First-principles data

According to r²SCAN ΔSCF on r²SCAN+rVV10 geometries, a C atom (in a molecule with no bond to the surface; bonded to 3 H and N; one of 2 alike) of intact adsorbed HNMe2 on α-quartz SiO₂(0001) surface at a geminal hydroxyl coverage of 9.7 nm⁻² (at a coverage of 0.70/nm²) (remark: its lab check passed, but had no case like this) has a C 1s binding energy (referenced to the vacuum level of the adsorbate-free surface, calibrated to one measured line) of 292.35 eV.
According to ωB97M-V//PBE0-D3(BJ), the gas-phase reaction AsCl3 + HF → AsFCl2 + HCl (remark: not checked against measurements; the barrier from the reactants' complex may be much higher) has a one-step activation enthalpy at 298 K relative to the separated reactants of 101.4 kJ/mol, an apparent Gibbs free energy barrier of the single step at 298 K and 1 bar, relative to infinitely separated reactants of 140 kJ/mol, an apparent Gibbs free energy barrier of the single step at 500 K and 1 bar, relative to infinitely separated reactants of 167 kJ/mol and an apparent Gibbs free energy barrier of the single step at 700 K and 1 bar, relative to infinitely separated reactants of 194 kJ/mol.
According to PBE0-D3(BJ) on r²SCAN+rVV10 geometries, the reaction Si-O + H2O → Si-OH + H-O of one molecule with one Si-O bond in amorphous Si2N2O (at one 1.63 Å bond picked for a low transition state, with the attacked Si bonded to 3 O and 1 N, and the leaving O to 2 Si at an angle of 120° to the bond) (remark: a learned potential made the glass; the attacked bond doesn't fully break) has a calculated transition-state band gap at Γ of 5.93 eV and a calculated HOMO–LUMO gap of the product cell at Γ of 5.98 eV.
At the PBEsol level, a supported Ag_5 cluster on bare InP(110) (lowest-energy structure found, unreacted with the surface) (remark: the same calculation in r2SCAN+rVV10 missed its lab check; may include a change of the surface itself; rests on an intact structure that is metastable against reacting with the surface; the flat form isn't level) shows a binding energy per atom relative to isolated adatoms (positive = bound) of 0.46 eV, an E/atom above the bulk metal of 0.68 eV, a binding energy per atom relative to free atoms (positive = bound) of 2.41 eV and an energy cost of dividing into two surface-bound clusters with 3 and 2 atoms of 0.01 eV.
According to PBE0-D4//rev-vdW-DF2, solid Ti(C7H7)(C5H5) (C7H7 has SMILES C1=CC=C[CH-]C=C1) (molecular crystal, space group Pnma, 4 formula units per primitive cell, hypothetical packing copied from the Zr analogue) (remark: the same calculation in rev-vdW-DF2 missed its lab check on differences between like compounds) has an E_sub (no ZPE or thermal corrections) of 89.0 kJ/mol, an enthalpy change on sublimation at 298 K of 82.9 kJ/mol and a dispersion component (D4) of the static energy of sublimation of 87.6 kJ/mol.
At the ωB97M-V//ωB97X-D3(BJ) level, the product complex of the gas-phase reaction Al(CH3CH(CH3)O)(CH3)2 + Si(NH2)4 → Al(CH3CH(CH3)O)(CH3)(NH2) + Si(CH3)(NH2)3 (singlet; second reactant: a molecular model of an amino group; surface modeled: silicon nitride) (remark: not checked against measurements) shows a H(298 K) − ΣH(free reactants, 298 K) of -130.5 kJ/mol.
At the rev-vdW-DF2 level, a (101̄0)-oriented surface of hexagonal NbSi₂ (P6₄22, hexagonal) (outer planes as cut: Si2/Si/Nb2/Si at depths of 0.0/0.7/1.4/2.2 Å) (remark: not checked against measurements) shows a γ_surf (at mid-range chemical potentials) of 2.14 J m-2, a γ_surf (Si-poor limit) of 2.23 J m-2 and a γ_surf (Si-rich limit) of 2.05 J m-2.
According to rev-vdW-DF2, the reaction Al(CH3)3I* → Al(CH3)2I* + CH3* on Al-terminated Al3Ta(110) (remark: this method puts whole depositions too far uphill) has a surface reaction energy ΔE, each adsorbate in its own cell of -0.59 eV.
According to r2SCAN, an In atom (neighbours O at 2.01, 2.11, 2.11 and 2.19 Å; nearest metal In at 3.05 Å; 2.18 Å from the defect) with the most spin in its sphere at an O vacancy (charge +1; the missing O was bonded to 4 In; nearest metals In at 2.2 Å, In at 2.2 Å, In at 2.3 Å, In at 2.3 Å and In at 3.4 Å) in amorphous In-Ga-Zn oxide (In:Ga:Zn = 10:1:1) (remark: not checked against measurements; a learned potential made the glass; it may ionize in a larger cell; this method's Ga and In couplings were 30 to 70% too small in two measured radicals; the isotropic part lacks core polarization; this form is never the stable one in HSE06) has a ¹¹⁵In Fermi contact hyperfine coupling of 1465 MHz, an A_min(¹¹⁵In) (hyperfine principal value of smallest magnitude) of 1419 MHz, a principal ¹¹⁵In hyperfine coupling constant of intermediate magnitude of 1422 MHz and a ¹¹⁵In hyperfine coupling tensor principal component (largest in magnitude) of 1555 MHz.
At the r²SCAN with half a core hole level, an O atom (neighbours Zn at 1.91 Å (which has 3 O), Ga at 1.93 Å (4 O), Zn at 1.99 Å (4 O), Zn at 2.17 Å (4 O); 2.67 Å from the defect) at an O vacancy (charge 0; the missing O was bonded to 1 Ga and 3 Zn; nearest metals Zn at 1.5 Å, Ga at 1.5 Å, Zn at 2.0 Å, Zn at 2.3 Å and Zn at 3.4 Å) in amorphous InGaZnO_x (In/Ga/Zn molar ratio 1/3/6) (remark: such values missed their lab check; a learned potential made the glass) shows an oxygen K-edge absorption threshold shift ΔE relative to the same atom in the absence of the defect of -0.34 eV and an E_centroid(with defect) − E_centroid(without defect) for the same atom's O K-edge absorption of -0.24 eV.
At the HSE06 level, Al on Hf's site next to a vacancy of O in monoclinic HfO2 (P21/c) (in its lowest form at each charge) (remark: not checked against measurements) shows a minimum eigenvalue of the elastic dipole tensor P(q = +1), electron chemical potential at the VBM (positive for a defect that expands the host) of -13.1 eV, an elastic dipole tensor, middle principal component, q = +1, EF at VBM, positive if the defect expands the lattice of -5.7 eV and a maximum eigenvalue of the elastic dipole tensor Pij for q = +1 and EF = E_VBM (positive = expansive) of 0.6 eV.
According to r2SCAN, (Mg, Ta) co-doped monoclinic ZrO₂ (P21/c) with 3.12% Mg and 6.25% Ta on the cation sites (relaxed lattice parameters and positions (zero stress), one Zr₂₉Ta₂MgO₆₄ SQS, no configurational averaging) (remark: not checked against measurements) has a shortest pseudocubic lattice parameter of 5.137 Å, a middle pseudocubic lattice parameter of 5.207 Å and a largest pseudocubic lattice parameter of 5.321 Å.